{"formula": "BaSrAg2Te2F2", "sg": "P4mm", "xc": "r²SCAN", "direction-averaged hole mass m_h (harmonic mean) [m_0]": 0.533}
{"formula": "SrAlGaB2O7", "sg": "R3", "xc": "EV93", "remark": "doubtful", "direction-averaged hole mass m_h (harmonic mean) [m_0]": 7.093}
{"formula": "HgHfO3", "sg": "R-3c", "xc": "mBEEF", "direction-averaged hole mass m_h (harmonic mean) [m_0]": 3.592}
{"formula": "Al2Se2Te", "sg": "I4_1md", "xc": "rSCAN", "direction-averaged hole mass m_h (harmonic mean) [m_0]": 1.555}
{"formula": "CaCP2", "sg": "R-3m", "xc": "DFT-LDA", "direction-averaged hole mass m_h (harmonic mean) [m_0]": 0.172, "single-crystal elastic constant C11 [GPa]": 38.49, "single-crystal elastic constant C12 [GPa]": 29.97, "single-crystal elastic constant C13 [GPa]": 33.90, "single-crystal elastic constant C33 [GPa]": 80.50}
{"formula": "Ba2CaS3", "sg": "Immm", "xc": "r²SCAN", "direction-averaged hole mass m_h (harmonic mean) [m_0]": 0.619}
{"formula": "SrCa2N2", "sg": "P-3m1", "xc": "r²SCAN", "direction-averaged hole mass m_h (harmonic mean) [m_0]": 1.467}
{"formula": "SnPb4SeTe4", "sg": "C2/m", "xc": "HSE", "remark": "doubtful", "direction-averaged hole mass m_h (harmonic mean) [m_0]": 0.120}
{"formula": "Mg3Zr2TiN6", "sg": "C2/m", "xc": "BLYP", "direction-averaged hole mass m_h (harmonic mean) [m_0]": 0.483, "MgTiN2–MgZrN2 mixing energy (R-3m endmembers as reference) [meV per atom]": 18.92}
{"formula": "MgHgZn2S4", "sg": "P3m1", "xc": "GGA-PBEsol", "direction-averaged hole mass m_h (harmonic mean) [m_0]": 0.433, "G_VRH [GPa]": 22.85, "Young's modulus (Voigt–Reuss–Hill average) [GPa]": 61.48, "single-crystal elastic constant C11 [GPa]": 94.98, "single-crystal elastic constant C12 [GPa]": 51.07}
{"formula": "Zn2SiGeSb4", "sg": "I-4", "xc": "HISS", "direction-averaged hole mass m_h (harmonic mean) [m_0]": 0.152, "ZnGeSb2–ZnSiSb2 mixing energy (I-42d endmembers as reference) [meV per atom]": 0.211}
{"formula": "AuGaSe2", "sg": "P4_2/m", "xc": "mTASK", "remark": "doubtful", "direction-averaged hole mass m_h (harmonic mean) [m_0]": 0.823}
{"formula": "Pb2F2ClBr", "sg": "P4mm", "xc": "r²SCAN", "remark": "doubtful", "direction-averaged hole mass m_h (harmonic mean) [m_0]": 1.237}
{"formula": "Al4P2BiSb", "sg": "P-4m2", "xc": "MS0", "remark": "doubtful", "direction-averaged hole mass m_h (harmonic mean) [m_0]": 0.302}
{"formula": "InGa5Al2O12", "sg": "P1", "xc": "GGA-PBEsol", "remark": "doubtful", "direction-averaged hole mass m_h (harmonic mean) [m_0]": 2.598}
{"formula": "NaLi2InP2", "sg": "P-3m1", "xc": "r²SCAN", "remark": "doubtful", "direction-averaged hole mass m_h (harmonic mean) [m_0]": 0.808}
{"formula": "CsRb2KH4", "sg": "Cmmm", "xc": "HSEsol", "direction-averaged hole mass m_h (harmonic mean) [m_0]": 0.832, "highest Gamma-point phonon wavenumber of the calculated cell [1/cm]": 755.4, "Rb3KH4–Cs3KH4 mixing energy (Cmmm endmembers as reference) [meV per atom]": 0.756}
{"formula": "CsBaGaCl6", "sg": "P312", "xc": "r2SCAN+SOC", "remark": "doubtful", "direction-averaged hole mass m_h (harmonic mean) [m_0]": 7.678}
{"formula": "palladium dioxide (PdO2)", "sg": "R-3m", "xc": "DFT-LDA", "remark": "doubtful", "direction-averaged hole mass m_h (harmonic mean) [m_0]": 4.533}
{"formula": "CsRbSnBrCl3I2", "sg": "C2", "xc": "r²SCAN", "remark": "doubtful", "direction-averaged hole mass m_h (harmonic mean) [m_0]": 1.187}
{"formula": "ordered HfS0.5Se1.5", "sg": "P-1", "xc": "r²SCAN", "direction-averaged hole mass m_h (harmonic mean) [m_0]": 0.303}
{"formula": "Mo3S5Te", "sg": "Cm", "xc": "rev-vdW-DF2", "direction-averaged hole mass m_h (harmonic mean) [m_0]": 0.898}
{"formula": "HgIn2TeSe3", "sg": "Cm", "xc": "GGA-PBEsol", "remark": "doubtful", "direction-averaged hole mass m_h (harmonic mean) [m_0]": 0.156}
{"formula": "K2RuO2Cl4", "sg": "I4/mmm", "xc": "DFT-LDA", "remark": "doubtful", "direction-averaged hole mass m_h (harmonic mean) [m_0]": 2.264}